Simulation summary

## α-cristobalite SiO₂(101) slab with 4.9 single Si–OH groups per square nanometer of surface, reaction Si-O-H* + Sn(NMe2)4 → Si-O-Sn(NMe2)3* + HNMe2 (next cycle's ligand exchange; following O-H* + SiCl4 → O-SiCl3* + HCl and then O-SiCl3* + H2O → O-SiCl2(OH)* + HCl and then O-SiCl2(OH)* + H2O → O-SiCl(OH)2* + HCl and then O-SiCl(OH)2* + H2O → O-Si(OH)3* + HCl; the grafted Si is bonded to one O of the surface), 1.63 nm² supercell
r2SCAN+rVV10 results
remark: not checked against measurements
E(pre-reaction complex) − E(surface) − E(gas-phase reactant): -1.50 eV
ΔE_rxn (separated reactants → separated products): -1.21 eV
reaction energy from separated reactants to separated products at the most favorable site found: -1.48 eV
energy change on going from infinitely separated reactants to surface-bound products, before any desorb: -2.10 eV
energy required to desorb the gaseous product: 0.89 eV

## NH₂/H-terminated AlN(101̄0) (one NH₂ per surface Al, one H per surface N), reaction N-H* + AlH3(NMe3) → N-AlH2(NMe3)* + H2 (first ligand exchange), 0.93 nm² supercell
r2SCAN+rVV10 results
remark: not checked against measurements
E(pre-reaction complex) − E(surface) − E(gas-phase reactant): -0.99 eV
reaction energy from separated reactants to separated products at the most favorable site found: -1.76 eV